formula, case, functional, minimum Cu–Cu bond length [Å], largest bonded Cu–Cu distance [Å], Cu(surface)-O(adsorbate) bond distance [Å]
clean Cu(111) surface, "surface Cu atom (bonded to 9 Cu, and to O of the adsorbate; 0.1 Å above the adsorbate-free surface's top heavy atom) beside intact adsorbed benzaldehyde, coverage 1.14 per nm²", r2SCAN+rVV10, 2.46, 2.59, 2.03